r2SCAN+rVV10//rev-vdW-DF2 predicts that the elementary step CH2CO* + * → CHCO* + H* on Ru(10-15) (remark: not checked against measurements) has a reaction energy for separately adsorbed reactants and products of -0.40 eV.

RPBE//rev-vdW-DF2 gives N2H4(ads) → NH2NH(ads) + H(ads) on Mo(110) at a CH2CHCH2 precoverage of 2.7 nm⁻² (1.12 nm² surface supercell) (remark: not checked against measurements) a reaction energy for separately adsorbed reactants and products of -1.28 eV.